Computed values

* Ti15Sn4WO40 (space group P1), (110) surface: DFT-r2SCAN surface energy 0.95 J/m²
* CeZr2N4 (cerium zirconium nitride) (space group Cmcm), (130) face: DFT-r2SCAN surface energy 1.31 J/m²
* ErScS3 (erbium scandium sulfide) (space group Pnma), (121) face, terminated at a different atomic plane: DFT-r2SCAN surface energy 0.82 J/m²
* Cu2Ti3Ta2O13 (copper titanium tantalum oxide) (space group C2/c), (100) face: r2SCAN+U surface energy 1.15 J/m²
* (111)-oriented beta-MnNi surface: DFT-r2SCAN surface energy 2.27 J/m²
* Sc2NiGa (space group Fm-3m), (331) surface: DFT-r2SCAN surface energy 1.44 J/m²
* (20-21)-oriented ordered Sc0.5Al0.5HfN surface (space group P6_3/mmc): DFT-r2SCAN surface energy 1.76 J/m²
* (221)-oriented L12 scandium trialuminide surface (space group Pm-3m): DFT-r2SCAN surface energy 1.50 J/m²
* (101)-oriented Cd2Be3Se4S surface (space group P2_1): r2SCAN+rVV10 surface energy 0.52 J/m²
* (10-16)-oriented Hf7B10N2 surface (space group P-6m2): DFT-r2SCAN surface energy 2.78 J/m²
* Ta7SnO (tantalum tin oxide) (space group I-4m2), (112) face: DFT-r2SCAN surface energy 2.11 J/m²
* Sr4Nb5O15 (strontium niobium oxide) (space group C2/m), (100) face: DFT-r2SCAN surface energy 1.43 J/m²
* Ba3Nb2O7(O2) (space group Cm), (20-1) face: DFT-r2SCAN (remark: perhaps lowered by a distortion) surface energy 0.61 J/m²
* Mg3GaN (magnesium gallium nitride) (space group Pm-3m), (310) face: r2SCAN+rVV10 surface energy 1.25 J/m²
* (011)-oriented cesium tetrathioantimonate surface (space group Pnma): r2SCAN+rVV10 surface energy 0.26 J/m²
* (0001)-oriented Ta2CH surface (space group P3m1): DFT-r2SCAN surface energy 1.99 J/m²